Simulation summary

Task: estimate the ωB97M-V//ωB97X-D3(BJ) result for gaseous TiCl3(O2CH) (name: trichloro(formato)titanium) (remark: not checked against measurements; unsure, as CCSD(T) disagrees).
Answer: adiabatic electron affinity 3.07 eV and VDE (anion) 3.54 eV

Q: What does ωB97M-V/C-PCM//B3LYP-D4 give for the aqueous cleavage of the Ge-Si bond of GeH-Si at a corner of a ten-atom cage cut from silicon and capped with H, as on a (111) face, with Si elsewhere (a cluster model of SiGe) by OH⁻ (3 further explicit waters, etchant at 1 mol/L, direct path with no adduct) (remark: this method missed its lab check; ωB97M-V's barriers for Ge and SiGe are far above those from measured etch rates)?
A: The log10 of the pseudo-first-order Eyring rate constant per bond in s⁻¹ at 25 °C and 1 mol/L etchant is -9.9.

Q: What does r2SCAN+rVV10 give for the reaction O-H* + TiCl4 → O-TiCl3* + HCl (first ligand exchange) on hydroxylated α-Al2O3 (1-102) with terminal and bridging OH densities of 4.1 and 4.1 nm⁻² respectively (1.22 nm² cell) (remark: other bonds change too)?
A: The ΔZPVE from isolated reactants to isolated products is -0.08 eV.

Q: What does DFT-HSE06 give for a Ga DB (N_3 back-bonds) with added O, Si3N4 on polar Al0.25Ga0.75N, near-interface (0.6 Å into the Al0.25Ga0.75N from interface 1, the metal face, (0001), of Al0.25Ga0.75N against Si3N4) (remark: one site in one model; the passivant also bonds to other atoms)?
A: The net magnetic moment (spin only) in charge state -1 is 0.00 μB, the closest-neighbor bond length of the O atom, to Si, charge state -1 is 1.601 Å and the IAO charge of the O atom, charge state -1 is -0.87 e.

Task: estimate the DFT-r2SCAN result for interstitial hydrogen near the SiO2-on-Si0.5Ge0.5(001) interface, Si0.5Ge0.5 strained to Si (0.6 Å into the amorphous SiO2 from interface 1, bonded to 1 Si at charge +1, bonded to 1 Si at charge -1) (remark: one site in one model; shallow levels aren't counted; includes a wider rearrangement of the stack; its rebonding leaves an atom further out short of a bond).
Answer: preferred charge state in the p-type limit (Fermi level at the Si0.5Ge0.5 VBM) 1 e and q(EF = E_CBM), Si0.5Ge0.5 0.00 e

Q: What does r2SCAN+rVV10 give for an N atom (bonded to 2 C and Al) of intact adsorbed Al(NMe2)3 on H-covered Ru(0001) (θ = 1 ML, fcc sites) (coverage 0.99 per nm²) (remark: a bond of the surface opens)?
A: The shortest N–C bond length is 1.44 Å, the longest N–C bond is 1.45 Å, the r(N-Al) is 1.81 Å and the height z (z = 0 at the top heavy atom of the adsorbate-free surface) is 3.9 Å.

Q: What does DFT-HSE06 give for a fluorine-for-tellurium substitution in Cd1 Mg3 Te4 (P-43m, no. 215) (an ordered alloy) (remark: spin-orbit coupling matters here, and is left out; the host's gap may be too narrow; this method missed its lab check)?
A: The charge-state transition level (+/−) referenced to the VBM is 1.93 eV and the charge-state transition level (+/−) under the CBM is 0.82 eV.

Task: estimate the HISS result for an O vacancy with added NH near the interface of Al2O3 on Al0.25Ga0.75N(0001) (0.8 Å into the amorphous Al2O3 from interface 1, the Ga face, (0001), of Al0.25Ga0.75N against Al2O3) (remark: one site in one model; a nearby site is lower; a lower state of another sort isn't counted; a lower structure may be missing; not checked against measurements).
Answer: reaction energy for passivation exchanging atoms with gas-phase N2 and H2, Fermi level at mid-gap of Al0.25Ga0.75N, exothermic negative -1.63 eV and passivation reaction energy (negative if exothermic) from NH3, releasing H2 (Fermi level at mid-gap of Al0.25Ga0.75N) -0.40 eV

Task: estimate the r2SCAN with half a core hole result for an O atom (neighbours Zn at 1.90 Å (which has 4 O), Zn at 1.93 Å (4 O), Zn at 1.98 Å (4 O), Zn at 2.08 Å (4 O)) in a-GaZnO (Ga:Zn = 1:2) (defect-free, quenched sample 7, rearranged to a lower form, 1 eV broadening, energy scale calibrated to ZnO's measured peak) (remark: such values missed their lab check; a learned potential made the glass).
Answer: O K-edge onset energy (σ = 0.25 Mb) 532.01 eV, O K-edge XAS centroid (528–548 eV) 539.13 eV, O K-edge XANES peak energy (peak 1 of 3) 534.3 eV, energy position of oxygen K-edge XANES peak 2 of 3 537.6 eV and oxygen K-edge NEXAFS peak position (3rd peak out of 3) 544.3 eV

Q: What does ωB97M-V/C-PCM//B3LYP-D4 give for the aqueous cleavage of the Si-N bond of Si(OH)3-NHSiF3 (a cluster model of silicon nitride) by water (helped by H3PO4) (3 further explicit waters, etchant at 1 mol/L, an alternative to the lowest path found, associative path) (remark: this method missed its lab check; ωB97M-V's Si-N barriers are far below those from measured etch rates)?
A: The ΔG‡ at 25 °C (maximum rise in G from the reactants or any prior minimum) is 91.5 kJ/mol.

Task: estimate the rev-vdW-DF2//r2SCAN+rVV10 result for the reaction B2H6(g) → BH3* + BH3(g) (dissociative adsorption; one BH3 stays on the Ge atom) at the two atoms of one dimer (bare Ge and bare Sn) on otherwise hydrogen-covered germanium (001)-(2×1) surface (2.56 nm² cell) (remark: not checked against measurements).
Answer: adsorption energy of the reactant before it reacts (negative values mean binding) -0.29 eV, energy of reaction between isolated reactants and isolated products 1.13 eV and E(separated products, best site found) − E(separated reactants) 0.97 eV

Task: estimate the r2SCAN molecular dynamics result for the recoil ejection of F from the surface of initially bare MgO(100), then modified (O replaced by 2 F: 5.7 per nm²) (kick along the outward normal to the F atom, which has 3 F-Mg bonds to the surface and is outermost, 1.41 nm² cell at 0 K, one trajectory after a recoil of 10.26 eV) (remark: the fragment may still share charge with the slab where its flight was stopped).
Answer: attractive force drawing F back to the surface after 42.89 fs 1.47 eV/Å and attractive force drawing F back to the surface after 51.71 fs 1.10 eV/Å

Q: What does DFT-r2SCAN give for an O atom (bonded to 2 Ga and 1 Zn; 2.80 Å from the defect) at an O vacancy (charge +2; the missing O was bonded to 2 Ga and 1 Zn; nearest metals Zn at 2.0 Å, Ga at 2.4 Å, Ga at 3.0 Å, Zn at 3.5 Å and In at 3.6 Å) in amorphous In-Ga-Zn-O (In:Ga:Zn = 1:4:1) (remark: such values missed their lab check; a learned potential made the glass)?
A: The ¹⁷O C_Q is 4.93 MHz and the electric field gradient asymmetry parameter is 0.24.

Task: estimate the r2SCAN+rVV10//rev-vdW-DF2 result for CH3C(CH)CH3* dissociation to CH3C(C)CH3* + H* on the (110) face of Al-terminated D0₂₃ (ZrAl3-type) ZrAl3 (remark: not checked against measurements).
Answer: reaction energy relative to isolated adsorbed species, without coadsorbate interactions 0.35 eV

Q: What does DD-PBE0 on HSE06 geometries give for O on N's site next to Zr on Al's site in wurtzite AlN (P63mc) (charge +1, spin 1/2, about Cs symmetry, nucleus: N with 3 Al at 1.87 to 1.88 Å and 1 Zr at 2.21 Å, 2.21 Å from the atom with the most spin)?
A: The isotropic part of the nitrogen-14 hyperfine tensor is -2.54 MHz, the ¹⁴N dipolar HFCC A_dip (A∥ = A_iso + 2A_dip) is 1.88 MHz, the ¹⁴N quadrupole coupling constant e²qQ/h is 0.36 MHz and the atomic spin population (Voronoi partitioning) is 0.055 electrons.

Q: What does rev-vdW-DF2 on r2SCAN+rVV10 geometries give for the reaction Ga-O + HBr → Ga-Br + H-O of one molecule with one Ga-O bond in InGaZnO4 (amorphous) (lowest found in a search over such bonds) (remark: the same calculation in r2SCAN+rVV10 missed its lab check on reaction energies; a learned potential made the glass; the search is unsure in glasses with a metal; includes a lasting rearrangement of the glass)?
A: The ΔrE relative to the infinitely separated molecule and glass, negative if exoergic is -1.03 eV.

Q: What does r2SCAN+rVV10 give for the band of the Si-O stretch of OH bonded to Si (mixed with the motion of the slab's own bonds; bend of OH bonded to Si; 6 modes per cell) at the reacting site after the step O-SiMe3* + WF6 → O-WF5* + SiMe3F (earlier: SiMe3(NMe2) binds at O-H and loses NMe2 as HNMe2) on SiO2(101) (α-cristobalite, 4.9 single silanols/nm²) (1.6 nm² cell) (remark: not checked against measurements; the product may have lower forms)?
A: The IR intensity per cell with the field normal to the surface is 90 km/mol.

Task: estimate the DFT-HSE06 result for a titanium-for-silicon substitution paired with a silicon vacancy defect in 4H-SiC (on the hexagonal site of Si and the quasi-cubic site of Si, net spin 3 μB at charge -1 and 2 μB at charge -2) (remark: the same atoms are lower as another defect; the spin is unsure).
Answer: ΔQ in the one-dimensional configuration coordinate diagram (-1/-2) 0.93 amu^½ Å and largest atom displacement on changing charge state, -1/-2 0.08 Å

Q: What does ωB97M-V//ωB97X-D3(BJ) give for the product complex of the gas-phase ligand exchange Ir(hfac)(CO)2 + Al(CH3)3 → Ir(CH3)(CO)2 + Al(hfac)(CH3)2 (singlet; hfac: hexafluoroacetylacetonate) (remark: not checked against measurements)?
A: The relative enthalpy at 298 K (vs. separated reactants) is -193.5 kJ/mol.

Q: What does r2SCAN-D4//ωB97X-D3(BJ) give for the exchange reaction MoOF4(g) + Zn(C2H5)2(g) → MoO(C2H5)F3(g) + Zn(C2H5)F(g) (remark: not checked against measurements)?
A: The ΔHr(T = 298 K) is -1.8 kJ/mol.

Q: What does PBEsol ΔSCF on r2SCAN+rVV10 geometries give for an O atom (bonded to H and C; donating an H bond to O) of intact adsorbed EtCOOH on hydroxylated anatase TiO2(001) at a terminal OH coverage of 4.7 nm⁻² (coverage 0.78 per nm²) (remark: not checked against measurements; the real surface's full reconstruction is left out)?
A: The core-level O 1s binding-energy shift (relative to O bonded to H and C in gaseous EtCOOH) is -1.58 eV.

Task: estimate the DD-PBE0 on HSE06 geometries result for a gold-for-indium substitution in zinc-blende InP (charge +1, spin 3/2, about Td symmetry, nucleus: In with 4 P at 2.56 Å, 7.24 Å from the atom with the most spin, mean of 12 alike) (remark: the ground state is unsure; the isotropic part lacks core polarization).
Answer: A_iso(¹¹⁵In) -1.64 MHz and axial hyperfine parameter b for indium-115 (with A∥ = a + 2b) 0.58 MHz

Task: estimate the optB88-vdW//rev-vdW-DF2 result for CHOH(ads) on PF3-precovered Rh(111) with a PF3 areal density of 3.0 × 10^14 cm⁻² (1.01 nm² cell) (remark: the same calculation in rev-vdW-DF2 missed its lab check on clean surfaces; an adsorbed state may be short-lived).
Answer: ΔE_form with CH4, H2O and H2 gases as the energy reference 1.12 eV and adsorption energy difference from the bare surface (positive if weaker) -0.09 eV

Task: estimate the rev-vdW-DF2 result for CCCHCCF2 adsorbed on Al/Cu-terminated θ-CuAl2(101) (remark: this method missed its lab check).
Answer: ΔE_form with CH4, HF and H2 gases as the energy reference 8.56 eV